DFT results

We ran DFT-r2SCAN on a neutral Zn-site vacancy (V_Zn) (next to 4 S) in Cd3Zn3S4Se2 (space group P-4m2) (24-atom cell, μi = μi(pure element)) and found that its defect formation energy is 4.51 eV.
When SrMgPdGe2 (space group I-4m2) is calculated with r²SCAN+rVV10, the computed band gap is 0.00 eV.
We ran DFT-PBEsol on the (010) surface plane of Ta4Ga2N (space group Pbam) (film 14.7 angstroms in thickness) and found that its work function is 4.39 eV.
We ran DFT-PBEsol on SnPbGe6Se6Te2 (space group Pm) and found that its energy of formation is -0.25 eV/atom.
We ran DFT-PBEsol on the (100) surface of Si4CGe3 (space group I-42m) (10.5 Å film) and found that its electron affinity is 4.80 eV.
When GeC2N4 (space group Pn-3m) is calculated with TPSS, the volume is 23.8 Å³/atom.
We ran PET-OMat-S (machine-learned potential) on the (110) surface plane of NbW2Si6 (space group I4/mmm) (film 9.1 angstroms in thickness) and found that its surface energy is 1.97 J/m2.
When Ta2WV3C6 (space group C2/m) is calculated with rev-vdW-DF2, the density of states within about 0.4 eV of the Fermi level is 0.489 states/eV per atom.
We ran optB88-vdW on a Br substitutional on S (Br_S) in NiAs-type TiS (1 of 18 replaced) (remark: doubtful: it includes the strain energy of another functional's geometry) and found that its substitution energy is 2.09 eV.
When the (010) surface plane of Ti2Mo2CN (space group Imm2) (film 8.4 angstroms in thickness) is calculated with DFT (LDA) (remark: doubtful: it includes the strain energy of another functional's geometry), the surface energy is 2.39 J/m2.
We ran r²SCAN+SOC on an Au substitutional on Pt (Au_Pt) in TiCo2Pt (space group P4/mmm) (doped with 25% gold) and found that its density of states within about 0.4 eV of the Fermi level is 0.499 states/eV per atom, its net spin moment of the cell is 6.477 μB, its largest spin moment on one atom is 1.326 μB and its largest orbital moment on one atom, in size is 0.063 μB.
We ran r²SCAN-L on a neutral Sn-on-Ti antisite defect (Sn_Ti) in ZrTi2SnSe8 (space group C2/m) (36-atom host supercell) and found that its density of states within about 0.4 eV of the Fermi level is 0.243 states/eV per atom.
When MgZnIn (space group P-6m2) is calculated with DFT-r2SCAN, the lattice constant a is 4.606 Å, the lattice constant c is 3.340 Å, the density is 5.534 g/cm³, the mean distance to the nearest neighbour is 2.820 Å and the shortest distance between two atoms is 2.659 Å.
We ran DFT-PBEsol on the (001) surface plane of TiTa6W5 (space group Immm) (film 20.5 angstroms in thickness) and found that its work function is 4.87 eV.
When Bi2Ge2O7 (space group C2/m) is calculated with HSE12, the computed smallest direct gap is 3.504 eV.
When Ag3In2Sb2 (space group P-1) is calculated with DFT-r2SCAN (remark: doubtful: the cells may differ in a second way, such as a distortion that only some of them made, so their differences needn't come from the stated change), the lattice constant a is 4.636 Å, the lattice constant b is 6.599 Å, the lattice constant c is 6.654 Å and the density is 7.821 g/cm³.